Computed values

tin platinum sulfide SnPtS₄ [Pma2] by LAK → electron effective mass 0.72 electron masses
Hg₃Zn₂S₂Te₃ [Imm2] by GGA-PBEsol → formation energy -0.28 eV per atom
Hf₅Zn₂Al intermetallic [I4/mmm] by BEEF-vdW → computed band gap 0.00 eV
KLiTlP [R3m] by HSE → formation energy -0.39 eV per atom